First-principles data

gaseous Os(OH)2, name: dihydroxoosmium
functional: binary-encounter-Bethe (BEB) theory on G0W0 levels//ωB97X-D3(BJ)
remark: not checked against measurements; a ground state's spin is unsure
k_ion (Maxwellian electrons, k_BT = 2 eV): 5.9e-16 m³/s
k_ion (Maxwellian electrons, k_BT = 3 eV): 3.7e-15 m³/s
k_ion (Maxwellian electrons, k_BT = 5 eV): 1.9e-14 m³/s
k_ion (Maxwellian electrons, k_BT = 10 eV): 8.5e-14 m³/s